Computed values

hybrid DFT (HSE06) predicts that InGa₄AsSb₄(11-20) (space group #160) (4.3 Å thick) has an electron affinity χ of 3.64 eV.
DFT (PBEsol) gives In₂Ti₂O₇(110) (space group #12) (5.2 Å thick) an electron affinity χ of 4.28 eV.
HSEsol predicts that the (11-20) surface of BaCa2Br6 (space group P-31m) (7.4 Å film) has an electron affinity χ of 2.16 eV.
MS1 gives CsIrS₂(11-20) (space group #194) (9.4 Å thick) an electron affinity χ of 2.13 eV.
HSE12 gives the (001) surface of BaZnCl4 (space group Pbcn) (10.2 Å film) an electron affinity χ of 2.40 eV.
r2SCAN+D3(BJ)-ATM predicts that ordered In₀.₅Ga₀.₅S(100) (space group #11) (12.7 Å thick) has an electron affinity χ of 4.09 eV.
DFT (r2SCAN) predicts that the (110) surface of Ca2Cr3O8 (space group C2/m) (10.2 Å film) has an electron affinity χ of 4.63 eV.
DFT (PBEsol) predicts that the (100) surface of MgZnTe2 (space group Pnma) (11.2 Å film) has an electron affinity χ of 4.26 eV.
DFT (LDA) predicts that SnZrS₃(010) (space group #62) (7.4 Å thick) has an electron affinity χ of 4.63 eV.
DFT (r2SCAN) predicts that ordered TlCl₀.₆Br₀.₄(010) (space group #12) (6.6 Å thick) has an electron affinity χ of 2.62 eV.
DFT (PBEsol) gives Cs₂PdS₂(110) (space group #36) (10.6 Å thick) an electron affinity χ of 1.67 eV.
hybrid DFT (HSE06) gives Cu₂ZnSiO₄(010) (space group #12) (4.2 Å thick) an electron affinity χ of 3.93 eV.
hybrid DFT (HSE06) gives a 2D slab of Ga₂S₃ an electron affinity χ of 4.37 eV.
DFT (r2SCAN) gives ordered CdS₀.₇₅Se₀.₂₅(010) (space group #12) (7.7 Å thick) an electron affinity χ of 4.73 eV.
r2SCAN+D3(BJ) predicts that the (001) surface of CaTiF6 (space group Fm-3m) (12.3 Å film) has an electron affinity χ of 4.55 eV.
DFT (r2SCAN) gives the (001) surface of Ca3CrN3 (space group Cmcm) (12.5 Å film) an electron affinity χ of 2.80 eV.
TM predicts that NaLuSe₂(11-20) (space group #166) (10.0 Å thick) has an electron affinity χ of 3.01 eV.
DFT (r2SCAN) predicts that a (101) film of PtTe (about 14 Å thick) has an electron affinity χ of 4.84 eV.
DFT (PBEsol) predicts that SrCrMn₂F₈(010) (space group #65) (11.1 Å thick) (remark: not the ground state) has an electron affinity χ of 3.15 eV.
r2SCAN+D3(BJ)-ATM+SOC predicts that LiBa₂AgP₂(11-20) (space group #187) (6.7 Å thick) has an electron affinity χ of 2.02 eV.
DFT (r2SCAN) predicts that SnSi₃C₂Ge₂(110) (space group #42) (9.8 Å thick) has an electron affinity χ of 4.52 eV.
r2SCAN+rVV10 predicts that BiVO₄(010) (space group #60) (5.9 Å thick) has an electron affinity χ of 4.61 eV.
HSE12s predicts that CuSnSbSe₃(010) (space group #11) (6.0 Å thick) has an electron affinity χ of 4.15 eV.
HSE06+D3 predicts that a 2D slab of ScOCl (space group #59) (3-layer) has an electron affinity χ of 3.27 eV.
r2SCAN+SOC predicts that CaZrP₂(11-20) (space group #160) (3.8 Å thick) has an electron affinity χ of 3.64 eV.
DFT (LDA) gives MgZrN₂(101) (space group #141) (4.0 Å thick) an electron affinity χ of 2.65 eV.
HSE12 gives Ba₂CaAg₂S₄(010) (space group #12) (8.1 Å thick) an electron affinity χ of 2.41 eV.
DFT (PBEsol) gives YAlCO(11-20) (space group #166) (5.2 Å thick) an electron affinity χ of 3.03 eV.
revTPSS gives a (110) thin film of AgBr (~14 Å thick, outermost Ag replaced by Rb) an electron affinity χ of 0.86 eV.
hybrid DFT (HSE06) predicts that GeO₂(001) (space group #12) (15.1 Å thick) has an electron affinity χ of 5.07 eV.
hybrid DFT (HSE06) gives RaCd₂P₂(11-20) (space group #164) (11.0 Å thick) an electron affinity χ of 2.99 eV.
hybrid DFT (HSE06) predicts that ordered Ge₀.₇₅Si₀.₂₅(110) (space group #122) (4.0 Å slab, dangling bonds saturated with H) has an electron affinity χ of 2.52 eV.